| Formula | Symmetry | Functional | Result |
|---|---|---|---|
| GaBAs2 | P3m1 | PBEsol | lowest zone-center optical phonon frequency (negative if imaginary) 71.64 cm^-1; average lattice thermal conductivity at 300 K 44.16 W/m-K; in-plane (⊥ c) lattice thermal conductivity at 300 K 48.32 W/m-K; κ_L along the c axis at 300 K 35.86 W/m-K; Tr(κ_L)/3 at 300 K with zero isotopic mass variance 45.28 W/m-K |
| rhombohedral Al4Nb | R-3m | optB88-vdW | lowest zone-center optical phonon frequency (negative if imaginary) 82.73 cm^-1 |